First-principles data

| Formula | Space group | System | Theory | Computed VBM–CBM gap [eV] |
|---|---|---|---|---|
| Fe3As2O8 | P-1, #2 | -2% equibiaxial strain in (001) | HSE06 hybrid DFT | 2.42 |